DFT results

At the r²SCAN level, the Hf-Nb-Pd-Pt compound HfNb2Pd5Pt4 [I4/mmm] shows a Fermi-level DOS projected onto Hf 5d orbitals (per eV per Hf atom) of 0.53, a Fermi-level DOS projected onto Nb 4d orbitals (per eV per Nb atom) of 0.73, a Fermi-level DOS projected onto Pd 4d orbitals (per eV per Pd atom) of 0.17 and a Fermi-level DOS projected onto Pt 5d orbitals (per eV per Pt atom) of 0.23.
At the r²SCAN level, the strontium magnesium ruthenium oxide Sr3MgRu2O9 [P-3m1] shows a cell volume per atom of 12 Å3/atom.
At the r²SCAN+U level, 2H-MnBaO3 [P6_3/mmc] shows a hole eff. mass (ab plane) of 3.9 m_e and a m*h,∥c of 2.8 m_e.
According to r²SCAN, Ta5Zn [Cmmm] has a mean net atomic charge of Ta from Bader analysis of 0.14 e and a mean net atomic charge of Zn from Bader analysis of -0.68 e.